According to DFT-LDA, the (10-10) surface of CaTaN2 [R-3m] (9.1 Å film) has a density of states within about 0.2 eV of the Fermi level of 0.442 states/eV per atom.
At the HSE06 hybrid DFT level, a (100) slab of BaAg$_2$In$_2$ [P4/nmm] (4.8 Å slab) shows a density of states within about 0.2 eV of the Fermi level of 0.484 states/eV per atom.
At the r²SCAN+rVV10 level, a (101) slab of MgPd$_5$Ag$_4$ [P4/mmm] (12.3 Å slab) shows a density of states within about 0.2 eV of the Fermi level of 0.282 states/eV per atom.
According to vdW-DF-cx, a (110) slab of HfIrCuAl [F-43m] (11.0 Å slab) has a density of states within about 0.2 eV of the Fermi level of 0.515 states/eV per atom.
According to LDA (VWN), a (010) slab of Nb$_5$Mo [Cmmm] (13.7 Å slab) has a density of states within about 0.2 eV of the Fermi level of 1.150 states/eV per atom.
At the HSE12s level, a (110) slab of ZrRuNiIn [F-43m] (4.5 Å slab) shows a density of states within about 0.2 eV of the Fermi level of 0.523 states/eV per atom.
At the r2SCAN meta-GGA level, NiCu6 [C2/m] shows a density of states within about 0.2 eV of the Fermi level of 0.407 states/eV per atom.
According to vdW-DF-cx, a (110) slab of ZrPd$_2$Ag [P4/mmm] (7.3 Å slab) has a density of states within about 0.2 eV of the Fermi level of 0.431 states/eV per atom.